Calculated properties

DD-PBE0 on HSE06 geometries gives a vacancy on the O sublattice paired with Ca substituting for Ga in beta-Ga₂O₃ (charge +2, spin 1/2, on the Ga site with 4 O at a mean 1.84 Å and the O site with 3 Ga at a mean 1.91 Å, about C1 symmetry, nucleus: O with 2 Ga at 1.90 to 2.06 Å and 1 Ca at 2.34 Å, with the most spin) a ¹⁷O isotropic hyperfine coupling constant of -59.1 MHz, an anisotropic ¹⁷O hyperfine coupling constant b (A∥ = a + 2b) of -127 MHz, a C_Q(¹⁷O) of -12.8 MHz and a Voronoi spin population of the atom of 0.841 electrons.
PBEsol on HSE06 geometries predicts that Ag on Zn's site next to Na on Zn's site in wurtzite ZnO [P63mc] (charge 0, spin 1, about Cs symmetry, nucleus: O with 2 Zn at 1.95 Å, 1 Ag at 2.06 Å and 1 Na at 2.24 Å, 2.06 Å from the atom with the most spin) has a ¹⁷O isotropic hyperfine coupling constant of -14.1 MHz, an anisotropic ¹⁷O hyperfine coupling constant b (A∥ = a + 2b) of -20.2 MHz, a C_Q(¹⁷O) of -5.00 MHz and a Voronoi spin population of the atom of 0.314 electrons.
DD-PBE0 on HSE06 geometries gives a vacancy on the O sublattice paired with Sr substituting for Hf in ordered Hf₀.₅Zr₀.₅O₂ [#7] (polar orthorhombic phase, Hf and Zr in alternate (001) planes, charge -1, spin 1/2, on the O site with 2 Hf and 1 Zr at a mean 2.11 Å, about C1 symmetry, nucleus: O with 2 Hf at 2.04 to 2.26 Å and 2 Zr at 2.15 to 2.27 Å, 5.48 Å from the atom with the most spin) a ¹⁷O isotropic hyperfine coupling constant of -9.22 MHz, an anisotropic ¹⁷O hyperfine coupling constant b (A∥ = a + 2b) of -1.43 MHz, a C_Q(¹⁷O) of -1.00 MHz and a Voronoi spin population of the atom of 0.009 electrons.
r2SCAN on HSE06 geometries gives an interstitial K atom paired with Mg substituting for Si in alpha-quartz SiO₂ (charge 0, spin 1/2, about C1 symmetry, nucleus: O with 1 Si at 1.61 Å, 1 Mg at 2.03 Å and 1 K at 2.43 Å, 2.37 Å from the atom with the most spin) (remark: HSE06, which gave the structure, may spread the hole too far; in a test radical the isotropic part was over 25% off the all-electron value) a ¹⁷O isotropic hyperfine coupling constant of -88.1 MHz and an anisotropic ¹⁷O hyperfine coupling constant b (A∥ = a + 2b) of -56.9 MHz.
r2SCAN on HSE06 geometries predicts that Ti substituting for Hf paired with C substituting for O in polar orthorhombic HfO₂ [#29] (charge +1, spin 1/2, on the O site with 3 Hf at a mean 2.10 Å, about C1 symmetry, nucleus: O with 1 C at 1.41 Å, 2 Hf at 2.18 to 2.42 Å and 1 Ti at 2.20 Å, 1.41 Å from the atom with the most spin) (remark: this charge is never the stable one; the electron may be partly the host's own; in a test radical the isotropic part was over 25% off the all-electron value) has a ¹⁷O isotropic hyperfine coupling constant of -19.7 MHz and an anisotropic ¹⁷O hyperfine coupling constant b (A∥ = a + 2b) of -13.2 MHz.
hybrid DFT (HSE06) predicts that Ru substituting for Al in corundum (Al₂O₃) (charge -2, spin 1/2, about C1 symmetry, nucleus: O with 4 Al at 1.84 to 2.02 Å, 4.77 Å from the atom with the most spin) (remark: this charge is never the stable one) has a ¹⁷O isotropic hyperfine coupling constant of -5.74 MHz, an anisotropic ¹⁷O hyperfine coupling constant b (A∥ = a + 2b) of -0.70 MHz, a C_Q(¹⁷O) of 3.47 MHz, an electric field gradient asymmetry parameter of 0.36, a Voronoi spin population of the atom of 0.005 electrons and a local s-channel spin population (PAW-sphere projection) of 0.001 electrons.
DD-PBE0 on HSE06 geometries predicts that F substituting for O paired with F substituting for O in rutile TiO₂ [#136] (charge +1, spin 1/2, about C1 symmetry, nucleus: O with 3 Ti at 1.88 to 2.03 Å, 2.03 Å from the atom with the most spin) (remark: this charge is never the stable one) has a ¹⁷O isotropic hyperfine coupling constant of 5.30 MHz, an anisotropic ¹⁷O hyperfine coupling constant b (A∥ = a + 2b) of -2.38 MHz and a Voronoi spin population of the atom of 0.012 electrons.
PBEsol on HSE06 geometries gives Na on Mg's site next to a vacancy of Mg in MgO [Fm-3m] (charge -1, spin 1, about C2v symmetry, nucleus: O with 4 Mg at 2.02 to 2.17 Å and 1 Na at 2.25 Å, with the most spin, mean of 2 alike) a ¹⁷O isotropic hyperfine coupling constant of -10.5 MHz, an anisotropic ¹⁷O hyperfine coupling constant b (A∥ = a + 2b) of -37.0 MHz, a C_Q(¹⁷O) of -9.12 MHz and a Voronoi spin population of the atom of 0.529 electrons.
r2SCAN on HSE06 geometries predicts that Al on Si's site next to O on C's site in 4H-SiC [P63mc] (4H polytype, charge 0, spin 1/2, on the hexagonal site of C and the quasi-cubic site of Si, about C1 symmetry, nucleus: O with 2 Si at 1.77 to 1.78 Å and 1 Al at 1.94 Å, part of the defect, 2.58 Å from the atom with the most spin) (remark: in a test radical the isotropic part was over 25% off the all-electron value) has a ¹⁷O isotropic hyperfine coupling constant of -169 MHz and an anisotropic ¹⁷O hyperfine coupling constant b (A∥ = a + 2b) of -9.33 MHz.
DD-PBE0 on HSE06 geometries gives Y substituting for Zr paired with F substituting for O in zircon (ZrSiO₄) (charge +1, spin 1/2, about C1 symmetry, nucleus: O with 1 Si at 1.66 Å and 2 Zr at 2.23 to 2.28 Å, 2.44 Å from the atom with the most spin) a ¹⁷O isotropic hyperfine coupling constant of -41.5 MHz, an anisotropic ¹⁷O hyperfine coupling constant b (A∥ = a + 2b) of -50.8 MHz and a Voronoi spin population of the atom of 0.308 electrons.
PBEsol on HSE06 geometries gives Mg substituting for Zr paired with C substituting for O in baddeleyite (ZrO₂) (charge +1, spin 1/2, on the O site with 3 Zr at a mean 2.09 Å, about C1 symmetry, nucleus: O with 1 C at 1.40 Å and 2 Zr at 2.12 to 2.17 Å, 1.4 Å from the atom with the most spin) (remark: this charge is never the stable one) a ¹⁷O isotropic hyperfine coupling constant of -2.17 MHz, an anisotropic ¹⁷O hyperfine coupling constant b (A∥ = a + 2b) of -14.2 MHz, a C_Q(¹⁷O) of -5.80 MHz and a Voronoi spin population of the atom of 0.094 electrons.
hybrid DFT (HSE06) predicts that Rh substituting for Ga in InGaZnO₄ [#10] (Ga and Zn ordered in rows, charge -1, spin 1/2, about Cs symmetry, nucleus: O with 1 Ga at 1.81 Å, 2 Zn at 1.95 to 2.19 Å and 1 Rh at 2.09 Å, 2.09 Å from the atom with the most spin, mean of 2 alike) has a ¹⁷O isotropic hyperfine coupling constant of -1.44 MHz, an anisotropic ¹⁷O hyperfine coupling constant b (A∥ = a + 2b) of -5.16 MHz, a C_Q(¹⁷O) of 4.11 MHz, an electric field gradient asymmetry parameter of 0.33, a Voronoi spin population of the atom of 0.028 electrons and a site-projected net spin of p character (PAW sphere) of 0.015 electrons.
PBEsol on HSE06 geometries gives a vacancy on the O sublattice paired with N substituting for O in rutile GeO₂ (charge 0, spin 1/2, about C2v symmetry, nucleus: O with 3 Ge at 1.87 to 1.93 Å, 3.99 Å from the atom with the most spin, mean of 4 alike) (remark: this charge is never the stable one) a ¹⁷O isotropic hyperfine coupling constant of -25.1 MHz, an anisotropic ¹⁷O hyperfine coupling constant b (A∥ = a + 2b) of -1.56 MHz, a C_Q(¹⁷O) of 7.55 MHz and a Voronoi spin population of the atom of 0.018 electrons.
r2SCAN on HSE06 geometries gives Ge substituting for La paired with F substituting for O in hexagonal La₂O₃ (charge +1, spin 1/2, on the O site with 6 La at a mean 2.73 Å, about Cs symmetry, nucleus: O with 1 Ge at 1.93 Å and 3 La at 2.50 to 2.58 Å, 1.93 Å from the atom with the most spin) (remark: this charge is never the stable one; in a test radical the isotropic part was over 25% off the all-electron value) a ¹⁷O isotropic hyperfine coupling constant of -105 MHz and an anisotropic ¹⁷O hyperfine coupling constant b (A∥ = a + 2b) of -19.9 MHz.
hybrid DFT (HSE06) predicts that Y on Hf's site in HfSiO4 [I41/amd] (charge 0, spin 1/2, about C1 symmetry, nucleus: O with 1 Si at 1.66 Å and 2 Hf at 2.11 to 2.82 Å, with the most spin) (remark: the defect's images may have set the spin's place) has a ¹⁷O isotropic hyperfine coupling constant of -54.7 MHz, an anisotropic ¹⁷O hyperfine coupling constant b (A∥ = a + 2b) of -90.8 MHz, a C_Q(¹⁷O) of -9.54 MHz, an electric field gradient asymmetry parameter of 0.78, a Voronoi spin population of the atom of 0.561 electrons and a local s-channel spin population (PAW-sphere projection) of 0.011 electrons.